First-principles data

Calculations on an O atom (neighbours Ga at 1.92 Å (which has 5 O), Zn at 1.92 Å (3 O), Zn at 1.97 Å (4 O); 3.32 Å from the defect) at an O vacancy (charge 0; the missing O was bonded to 1 In, 1 Ga and 2 Zn; nearest metals Ga at 1.8 Å, In at 2.3 Å, Zn at 2.5 Å, Zn at 2.5 Å and Zn at 3.2 Å) in InGaZnO4 in the amorphous state with r2SCAN with a full core hole (remark: such values missed their lab check; a learned potential made the glass) yield an O K-edge XANES onset shift (same atom, with defect minus without) of -0.03 eV and an O K-edge XAS spectral centroid relative to that of the same atom in the absence of the defect of -0.16 eV. With HSE06 ΔSCF on r2SCAN geometries, we obtain for an interstitial F atom in quartz (O2Si) [P3221] (charge +1, atom: Si with 4 O at 1.58 to 1.79 Å, 2.6 Å from the defect) (remark: such values missed their lab check; metastable, as the same atoms form a lower defect; a lower, rearranged state exists; the frozen core may make Si's shifts 10 to 20% too large) a Si 2p BE shift vs. pristine crystal of 1.92 eV. Calculations on In/Ta co-doped tetragonal Hf0.5Zr0.5O2 (P42/nmc) with 6.25% In and 6.25% Ta on the cation sites (stress-free, one quasi-random Hf14Zr14In2Ta2O64 cell) with HSE06 (remark: not checked against measurements) yield a direction-averaged optical permittivity of 4.60. With DD-PBE0 on HSE06 geometries, we obtain for a Mn substitutional on Ga in α-GaN (charge -1, spin 5/2, about C3v symmetry) a total gallium spin population of 0.12 electrons, a total manganese spin population of 4.52 electrons and a total nitrogen spin population of 0.35 electrons. Calculations on ZrO2 with the monoclinic P21/c crystal structure (clamped to the polar phase's (101) plane at -1% biaxial strain, in its own lowest orientation) with r²SCAN (remark: not checked against measurements; the monoclinic phase is strongly distorted) yield a shortest axis of the pseudocubic unit cell of 5.021 angstrom, an intermediate edge length of the pseudocubic cell of 5.203 angstrom and a longest cell edge in the pseudocubic setting of 5.512 angstrom. With rev-vdW-DF2, we obtain for NH2 on N-precovered Ru(0001) (5.9 N/nm²) (1.02 nm² cell) (remark: this method missed its lab check on clean surfaces) a formation energy w.r.t. NH3(g) + H2(g) of -0.57 eV and an adsorption energy difference from the bare surface (positive if weaker) of 0.18 eV. Calculations on 3C-SiC (F-43m) with Bi on 6.25% of the Si sites (3.0×10²¹ cm⁻³) (periodic array of neutral dopants, at the undoped r2SCAN lattice, no spin-orbit coupling) with TASK on r2SCAN geometries (remark: the same calculation in HSE06 missed its lab check) yield a calculated dopant-induced band-gap change ΔE_g between host-derived band edges of 0.005 eV. Calculations on W in place of Ti at the 180° domain wall on (100) in tetragonal BaTiO3 (with a and b clamped to SrTiO3, charge +2, defect at (0.5, 0.5, 0.5) of the non-polar parent's cell, one defect per 65 Å² of wall) with r2SCAN+rVV10 (remark: not checked against measurements; uncorrected for its images' field, which can attract the wall) yield a defect binding energy at the domain wall, where positive values favor binding of 0.002 eV and a magnitude of ΔE between the domains on either side of the wall of 0.000 eV. Calculations on MoOI2 on O-precovered Mo(110) (8.0 O/nm²) (1.12 nm² cell) with optB88-vdW//rev-vdW-DF2 (remark: the same calculation in rev-vdW-DF2 missed its lab check on clean surfaces; the layer rearranges into a higher form than its reference, and a lower one may exist) yield an E_ad (negative = bound) of -4.32 eV. With HSE06, we obtain for a Sn-vacancy complex (Sn_Si–V_Si) in diamond cubic Si [Fd-3m] (charge -1, spin 1/2, about C2h symmetry, nucleus: Si with 3 Si at 2.34 to 2.40 Å and 1 Sn at 2.81 Å, 3.8 Å from the atom with the most spin, mean of 2 alike) (remark: sensitive to the k-mesh; rough, as it's sensitive to the k-mesh; the isotropic part lacks core polarization) an isotropic hyperfine constant a(²⁹Si) of 64.8 MHz and an A_dip(²⁹Si) (A∥ = A_iso + 2A_dip) of 4.79 MHz. Calculations on an N atom (bonded to N) of intact adsorbed N2O on hydroxylated monoclinic HfO2(-111), with 2.3 terminal OH and 2.3 bridging OH per nm² (coverage 0.76 per nm²) with HSE06 ΔSCF on r2SCAN+rVV10 geometries (remark: not checked against measurements; less sure, as electrons probably drifted into a level that the hole pulls down) yield a ΔBE(N 1s) vs. N bonded to N in N2O(g) of -1.08 eV. Calculations on Be on Al's site in alpha-Al2O3 [R-3c] (charge +3, Be relaxed off the site, no free-carrier scattering, 1e20 defects/cm³) with HSE06 (partly with r2SCAN force constants) + T-matrix and Boltzmann transport (remark: the same calculation in r2SCAN missed its lab check on dopants that give free carriers; the defect's scattering is probably a little low) yield a 300 K lattice thermal conductivity k_⊥c of 27.4 W/m·K and a c-axis lattice thermal conductivity κ_L at 300 K of 28.7 W/m·K. Calculations on the sublimation 1/2 Li2(hmds)2(C4H10O)2(s) → LiC10H28NOSi2(g) (C4H10O has SMILES CCOCC) (molecular crystal, space group P-4n2, 2 formula units per primitive cell) with r2SCAN+rVV10//rev-vdW-DF2 (remark: the same calculation in rev-vdW-DF2 missed its lab check on differences between like compounds) yield a static-lattice sublimation energy of 161.6 kJ/mol and an estimated sublimation enthalpy ΔH_sub at 298 K (static ΔE_sub − 2RT) of 156.6 kJ/mol. Calculations on the gas-phase oxidative addition RhCl(CO)2 + Si2H6 → Rh(SiH3)2Cl(CO)2 with transition-state theory with Eckart tunneling on PBE0-D3(BJ)//ωB97X-D3(BJ) (remark: the same calculation in ωB97M-V missed its lab check on rates; in ωB97M-V at 300 °C it's limited by collisions, so only an upper bound; overstated, as the saddle lies below the reactants; may be far slower at low pressure) yield a decadic logarithm of the reaction rate constant in cm³ per molecule per second at 100 °C in the high-pressure limit of -9.5, a decadic logarithm of the reaction rate constant in cm³ per molecule per second at 200 °C in the high-pressure limit of -9.4, a decadic logarithm of the reaction rate constant in cm³ per molecule per second at 300 °C in the high-pressure limit of -9.4 and a decadic logarithm of the reaction rate constant in cm³ per molecule per second at 400 °C in the high-pressure limit of -9.5. With r2SCAN+rVV10, we obtain for the reaction [C2H3O2]* + HfCp2Me2 → Me* + [C2H3O2]Hf(C5H5)2Me (HfCp2Me2 = bis(cyclopentadienyl)dimethylhafnium) at a full inhibitor layer of acetic acid (bound by AcOH + NH2* → C2H3O2* + NH3; 4.3 per nm²), less one molecule per cell, on non-crystalline Si3N4 with 4.3 surface NH2 and 4.3 surface NH per square nanometer (1.16 nm² cell) (remark: not checked against measurements; its edge-sharing tetrahedra may be unusually reactive; one patch of a glass that a learned potential made; the slab has a lower form) a ΔE‡ relative to the separated reactants of 1.24 eV, an activation barrier from the adsorbed state of 2.17 eV, a ΔE_rxn (separated reactants → adsorbed products) of -1.51 eV and a reaction energy from the separated reactants to the separated products of -0.82 eV. With BEEF-vdW on rev-vdW-DF2 geometries, we obtain for an ordered monolayer of the carboxylic acid C13H10O2 (R-COOH → RCOO* + H*, R = biphenyl-4-yl, H* on a surface anion) on bare anatase TiO2(101) (5.17 molecules per nm², 2 per cell) (remark: not checked against measurements; protons moved, so the layer isn't quite the equation's product) an energy change per molecule on reaction of the gas with the uncoated surface (negative if energy is released) of -0.64 eV.